First-principles data

Q: What does hybrid DFT (HSE06) give for RbHg2ScTe4 (space group I222)?
A: The CBM effective mass is 0.52 m₀.

Q: What does rVV10 give for C22H12O4 (space group P-1) (remark: doubtful: the cell isn't fully relaxed)?
A: The CBM effective mass is 3.01 m₀.

Task: estimate the DFT-PBEsol result for Na3AlF6 (sodium aluminum fluoride) (space group I4/mmm).
Answer: CBM effective mass 0.61 m₀

Q: What does DFT (r2SCAN) give for Sr2CdH6 (space group I4/mmm)?
A: The CBM effective mass is 0.45 m₀.

Task: estimate the r²SCAN+rVV10 result for SnZr2S3Se3 (space group R3).
Answer: CBM effective mass 0.55 m₀

Q: What does hybrid DFT (HSE06) give for Mg2TaN3 (space group C2/c) (+0.75% uniaxial strain parallel to [010])?
A: The CBM effective mass is 0.57 m₀.

Task: estimate the WC result for Ba3SeO6 (space group R-3).
Answer: CBM effective mass 0.57 m₀

Q: What does hybrid DFT (HSE06) give for RbCrSe2O8 (space group P-3) (on the lattice of RbCrS2O8)?
A: The CBM effective mass is 2.79 m₀.